DFT results

bare Cu(111) versus methylated amorphous SiO2 (a model of SiOCH), with 2.8 Si-CH3 and 1.4 OH per nm², initial uptake of dicarbonyl(cyclopentadienyl)(ethyl)ruthenium with no inhibitor, precursor at 10 Pa; transition-state theory on r2SCAN+rVV10 (no better than guessing on published processes) (remark: this method missed its lab check on sticking probabilities; first steps on ideal surfaces, not a film's selectivity; one patch of a glass that a learned potential made; the limits are for a further step that takes 1 s or no time; the slab may have a lower form; this approach missed its lab check on selectivity; uptake on Cu(111) may be too low); lower bound on log10(r_uptake on Cu(111) / r_uptake on SiOCH) at 150 °C: 10.4; lower bound on log10(r_uptake on Cu(111) / r_uptake on SiOCH) at 250 °C: 5.3; lower bound on log10(r_uptake on Cu(111) / r_uptake on SiOCH) at 350 °C: 3.7; upper bound on log10 of the uptake-rate ratio, Cu(111) to SiOCH, at 150 °C: 15.0; upper bound on log10 of the uptake-rate ratio, Cu(111) to SiOCH, at 250 °C: 12.2; upper bound on log10 of the uptake-rate ratio, Cu(111) to SiOCH, at 350 °C: 10.0